Calculated properties

C$_8$Si$_7$Sn (space group #156) | PW91 (remark: doubtful: it includes the strain energy of another functional's geometry) | formation energy per atom -0.07 eV atom⁻¹